With MN15-L, we obtain for FeCuCaGe$_2$ [I$\bar{4}$m2] (+2.4% (001) biaxial strain) (remark: not the ground state) a magnetic moment of 0.61 Bohr magnetons per atom.